Simulation summary

At the RS-DDH level, As substituting for Se (site 4 of 4) in ZrSSe in P3m1 (25% As) shows a calculated HOMO-LUMO energy gap ΔE_HL of 0.000 eV.